DFT results

formula, space group, theory, remark, result
Na2MgGeO4, Pc, DFT (r2SCAN), signs depend on the cell's orientation, nonlinear optical coefficient d11 0.33 pm/V; nonlinear optical coefficient d32 0.31 pm/V; nonlinear optical coefficient d31 -0.27 pm/V; nonlinear optical coefficient d13 -0.10 pm/V; nonlinear optical coefficient d33 -0.09 pm/V; nonlinear optical coefficient d12 0.00 pm/V
BBaF2InO3, "P6_3/m, hexagonal", DFT (r2SCAN), -, rms vibrational amplitude of barium along a single axis at T = 0 K 0.040 Å; rms vibrational amplitude of indium along a single axis at T = 0 K 0.037 Å; rms vibrational amplitude of boron along a single axis at T = 0 K 0.055 Å; rms vibrational amplitude of oxygen along a single axis at T = 0 K 0.060 Å; rms vibrational amplitude of fluorine along a single axis at T = 0 K 0.071 Å